Calculated properties

PBEsol gives Ni<sub>3</sub>PtSi<sub>4</sub> [Pm] a bulk modulus of 188 GPa.

PBEsol gives the KPdH(100) surface [Cmcm] (film thickness 13.6 Å) an ionization energy of 3.11 eV.

BEEF-vdW gives IrRhZnAl [P-43m] a volume of 13.9 Å³ per atom.

WC gives IrRh<sub>2</sub>Al<sub>4</sub> [Cmmm] a density of states within about 0.4 eV of the Fermi level of 0.372 states/eV per atom.